Calculated properties

With PBEsol+SOC, we obtain for an isolated sheet of MgSiS₃ (remark: doubtful) a work function of 6.89 eV. Calculations on an isolated sheet of Sn₂WCrS₈ with r2SCAN (remark: doubtful) yield a work function of 3.88 eV. With PBE, we obtain for an isolated sheet of NbWS₂Se₂ (under an in-plane biaxial strain of +1.5%) (remark: doubtful) a work function of 5.80 eV. Calculations on an isolated sheet of NbOTe with r2SCAN (remark: doubtful) yield a work function of 4.52 eV.